KLi₂NaS₂ [P4mm, #99], barium atom occupying a potassium lattice site, 1 out of 4
functional: HSE06
remark: doubtful: it includes the strain energy of another functional's geometry
energy of substitution: 0.50 eV

InPdPtY [F4̄3m, #216], zinc atom occupying a platinum lattice site, 1 out of 8
functional: PBEsol
energy of substitution: 1.16 eV

Cd5Zn2S7 [P1], Al substituting for Cd (site 5 of 5), 1 in 10
functional: PBEsol
energy of substitution: 0.07 eV

ScPd [Pm-3m], In substituting for Pd, 1 in 16
functional: PET-OMat-S (machine-learned potential)
energy of substitution: 1.06 eV

Pd₄Sc₅Si₆ [C2/m, #12], magnesium atom occupying a scandium lattice site (12-fold site), 1 out of 10
functional: PET-OMat-S (machine-learned potential)
energy of substitution: 1.48 eV

PdTe₄Ti [P3̄m1, #164], platinum atom occupying a palladium lattice site, 1 out of 4
functional: PBEsol
remark: doubtful: it includes the strain energy of another functional's geometry
energy of substitution: -0.22 eV

BeHgS₂ [R3m, #160], antimony atom occupying a mercury lattice site, 1 out of 13
functional: r²SCAN
remark: doubtful
energy of substitution: 1.25 eV

AgZrPO5 [C2/c], As substituting for P, 1 in 4
functional: SCAN+rVV10
remark: doubtful: it includes the strain energy of another functional's geometry
energy of substitution: 4.20 eV

rock-salt indium phosphide [Fm3̄m, #225], antimony atom occupying a phosphorus lattice site, 1 out of 16
functional: MS0
remark: doubtful: it includes the strain energy of another functional's geometry
energy of substitution: 0.24 eV

wurtzite aluminum nitride, antimony atom occupying an aluminum lattice site, 1 out of 36
functional: LDA
remark: doubtful: it includes the strain energy of another functional's geometry
energy of substitution: 6.76 eV

Mg₇Sb [P6̄m2, #187], cadmium atom occupying a magnesium lattice site (site 2 of 3), 1 out of 42
functional: r²SCAN
remark: doubtful
energy of substitution: -0.23 eV

Ba2MnWO6 [I4/mmm], Mo substituting for W, 1 in 4
functional: PBEsol
remark: not the ground state
energy of substitution: 0.88 eV